Simulation summary

At the MACE-MPA-0 (machine-learned potential) level, HfTiOS (P-3m1) shows a volume of 13.6 Å³/atom.
At the PBEsol level, the Sc-Zn-Al compound Sc4Zn3Al (R-3m) shows a volume of 18.2 Å³/atom.